BaBiZnF₇ [P2₁/c]
functional: r2SCAN
effective hole mass along a direction tilted 6° from the c axis: 6.2 mₑ
b-axis hole mass mh,b: 8.7 mₑ
effective mass of holes at 6° to the bc-plane normal: 28 mₑ